rev-vdW-DF2//r2SCAN+rVV10 gives the reaction O-H* + Hf(NMe2)4 → O-Hf(NMe2)3* + HNMe2 (Hf(NMe2)4 = tetrakis(dimethylamido)hafnium) at a full inhibitor layer of butylphosphonic acid (bound by BuPO3H2 → PC4H10O3* + H*; 2.8 per nm²), less one molecule per cell, on model of the native oxide film on cobalt, wurtzite CoO(0001) with bridging OH at a surface density of 5.7 nm⁻² (1.40 nm² cell) (remark: not checked against measurements; from a constrained structure, not a true saddle; the true top may be higher; this method nearly closes the oxide's gap) an energy of the transition state with respect to the separated reactants of -0.81 eV. optB88-vdW//r2SCAN+rVV10 gives the reaction MoF6 → MoF4* + F* + F* at a full inhibitor layer of pyridine (bound by pyridine → C5H4N* + ½ H2; 4.6 per nm²), less one molecule per cell, on pristine Mo(110) (1.54 nm² cell) (remark: not checked against measurements; an unconfirmed saddle; the inhibitors move aside, over an unknown barrier) an energy of the transition state with respect to the separated reactants of -2.66 eV.